Simulation summary

Q: What does transition-state theory on HSE06-D3(BJ)//r2SCAN+rVV10 give for the reaction N-H* + HfCp(OMe)3 → N-Hf(C5H5)(OMe)2* + MeOH (HfCp(OMe)3 = (cyclopentadienyl)trimethoxohafnium) at a full inhibitor layer of acetylacetone (enol) (bound by Hacac + NH2* → C5H7O2* + NH3; 3.4 per nm²) on amorphous Si3N4 with 4.3 NH2 and 4.3 NH per 100 Å² of surface (1.16 nm² slab cell, gas phase at 10 Pa) (remark: not checked against measurements; from a constrained structure, not a true saddle; its edge-sharing tetrahedra may be unusually reactive; one patch of a glass that a learned potential made; the slab has a lower form; with estimated vibrations)?
A: The base-10 logarithm of the unimolecular rate constant from the adsorbed state in s⁻¹ at 250 °C is -36.1.

Q: What does transition-state theory on ωB97M-V//r2SCAN+rVV10 give for the reaction AlMe3 → AlMe2* + Me* (AlMe3 = trimethylaluminium) at a full inhibitor layer of (dimethylamino)trimethylsilane (bound by SiMe3(NMe2) + H* → SiC3H9* + C2H7N; 2.7 per nm²), less one molecule per cell, on a-Al2O3 with a surface OH coverage of 7.2 per nm² (1.11 nm² slab cell, gas phase at 10 Pa) (remark: not checked against measurements; from a constrained structure, not a true saddle; one patch of a glass that a learned potential made; the slab has a lower form; with estimated vibrations)?
A: The base-10 logarithm of the unimolecular rate constant from the adsorbed state in s⁻¹ at 250 °C is -7.6.

Q: What does transition-state theory on HSE06-D3(BJ)//r2SCAN+rVV10 give for the reaction C-H* + RuO4 → C-(RuO4·H)* at a full inhibitor layer of HCOOH (bound by HCOOH + OH* → CHO2* + H2O; 1.4 per nm²) on methylated amorphous SiO2 (a model of SiOCH), with 2.8 Si-CH3 and 1.4 OH per nm² (1.45 nm² cell, gas at 10 Pa) (remark: not checked against measurements; one patch of a glass that a learned potential made; the slab may have a lower form; with estimated vibrations)?
A: The base-10 logarithm of the unimolecular rate constant from the adsorbed state in s⁻¹ at 250 °C is 0.5.

Q: What does transition-state theory on rev-vdW-DF2//r2SCAN+rVV10 give for the reaction [C4H9N]H* + HfCl4 → [C4H9N]HfCl3* + HCl at a full inhibitor layer of butylamine (bound by BuNH2 → C4H10N* + ½ H2; 6.1 per nm²) on bare (110) face of tungsten (1.48 nm² slab cell, gas phase at 10 Pa) (remark: not checked against measurements; from a constrained structure, not a true saddle; with estimated vibrations)?
A: The base-10 logarithm of the unimolecular rate constant from the adsorbed state in s⁻¹ at 250 °C is -31.8.